Within DFT-PBE, gamma-CuBr (No. 216) is found to have a formation energy of -0.3 eV per atom. Experimentally, it has a formation enthalpy of -105 kJ/mol (single crystal, 298.15 K).

A H substitutional on O (site 2 of 3) in MoO3-II (No. 11) (1 out of 24) was studied in r²SCAN+rVV10, where its substitution energy equals 3.7 eV.